First-principles data

At the PBE+D3(BJ) level, Sb on the Se site in NbMoS2Se2 in P-6m2 (on 1 of 8 sublattice sites) shows a substitution energy E_sub of 1.26 eV. According to DFT-PBEsol, the zirconium tantalum carbide Zr2TaC3 in I4/mmm has a lattice parameter a of 3.246 Å, a cell length c of 13.75 Å, a theoretical density of 9.155 g cm⁻³, a mean NN distance of 2.253 Å and a shortest interatomic distance of 2.227 Å. At the PET-OMat-S (machine-learned potential) level, a neutral Sr vacancy (12-fold site) in Ba3Sr3GaBiO2 in P-4m2 (30-atom supercell, elemental reference states) shows a ΔE_f of 0.22 eV. According to DFT-PBEsol, Hf3ZrNi7Ge6 in R-3m has a density of states within about 0.4 eV of the Fermi energy of 0.743 states/eV per atom. According to r2SCAN+D3(BJ), a free-standing 2D crystal of MoSeTe in R3m (layer count 1) (remark: doubtful) has a conduction band minimum below the vacuum level of 4.34 eV. At the DFT-PBEsol level, a (010)-oriented surface of ordered GeS0.4Te0.6 in Cm (4.0 Å slab) shows a calculated bandgap energy of 1.35 eV. At the DFT (LDA) level, a (100)-oriented surface of ordered MgSn0.5Si0.5N2 in I-4 (11.8 Å slab) shows an E_vac − E_VBM of 5.64 eV. According to DFT-PBE, As on the P site in strontium iridium phosphide SrIrP in P2_13 (doped with 25% arsenic) has a density of states within about 0.4 eV of the Fermi energy of 0.252 states/eV per atom. At the DFT-PBEsol level, a neutral Pb-on-Te antisite (site 2 of 2) in Pb2SeTe in P-1 (24-atom cell, from the pure elements) shows a ΔE_f of 2.08 eV. At the MACE-MPA-0 (machine-learned potential) level, a neutral Au vacancy in MnAu2 intermetallic in I4/mmm (in the manganese-rich limit, using a cell of 27 atoms) shows a ΔE_f of 0.84 eV. According to MACE-MPA-0 (machine-learned potential), Pb4SnS2Te3 in R-3m has an elastic stiffness c44 of 31.80 GPa, a Poisson's ratio (Hill) of 0.282, a v_L (polycrystal) of 3.081 km/s, a polycrystalline transverse sound velocity of 1.697 km/s and a Debye temperature (elastic) of 178.4 K. According to DFT-PBEsol, a (001)-oriented surface of Ca3NAs in Pnma (13.3 Å slab) has a conduction band minimum below the vacuum level of 1.50 eV. At the DFT-PBE level, Ag2CuAl3 intermetallic in P3m1 shows a lattice parameter a of 2.920 Å and a cell length c of 13.02 Å. At the DFT-PBE level, Ti on the Mo site in WMoCuAl5 intermetallic in P4/mmm (on 1 of 4 sublattice sites) shows a substitution energy E_sub of 0.03 eV. According to DFT-PBEsol, a neutral Li antisite on the Ta site (site 2 of 2) in ordered K0.5Li0.5TaO3 in R3 (30-atom simulation cell) has an average outward displacement of the defect's nearest neighbors of 0.206 Å and a greatest distance moved by any host atom of 0.378 Å. According to DFT-PBEsol, a (11-20)-oriented surface of InGaNAs in R3m (3.6 Å slab) has a conduction band minimum below the vacuum level of 3.95 eV. According to RPBE, a (10-10)-oriented surface of CoCu intermetallic in P6_3/mmc (6.4 Å slab) has a density of states within about 0.2 eV of the Fermi energy of 0.883 states/eV per atom, a spin polarisation near the Fermi level of -66.47 % and a largest single-site spin moment (m_max) of 1.692 μ_B. At the rVV10 level, a free-standing 2D crystal of manganese zinc chloride MnZnCl4 in C2/m (layer count 1) (remark: doubtful) shows a directional harmonic mean hole mass ⟨1/m_h*⟩⁻¹ of 1.437 m₀. At the DFT-HSE06 level, Mg2TiGeO6 in R3 shows a calculated bandgap energy of 4.83 eV. According to DFT-r2SCAN, GeSn2N4 in P2_1/m has a lattice parameter a of 8.546 Å, a b-axis lattice constant of 3.312 Å, a cell length c of 8.614 Å, a theoretical density of 5.708 g cm⁻³, a mean NN distance of 1.922 Å and a cell angle beta (conventional cell) of 119.1 deg. At the DFT-PBEsol level, Ag on the Mg site in magnesium zinc oxide MgZn2O3 in P31m (on 1 of 6 sublattice sites) shows a total magnetic moment per cell of 0.999 μ_B and a largest single-site spin moment (m_max) of 0.280 μ_B. At the HSE06@PBE level, a (010)-oriented surface of ordered Sn0.25Ge0.75Se0.5Te0.5 in Cm (10.3 Å slab) shows a conduction band minimum below the vacuum level of 3.92 eV. According to DFT-PBEsol, a (010)-oriented surface of Zn2SO in Cm (5.2 Å slab) has a surface energy γ of 0.64 J m⁻². At the PBE+D3(BJ) level, a free-standing 2D crystal of chloromagnesite (MgCl2) (2 layers thick) shows a mean NN distance of 2.506 Å, a distance between the outermost atomic planes of 8.643 Å and an average layer spacing d_avg of 5.883 Å.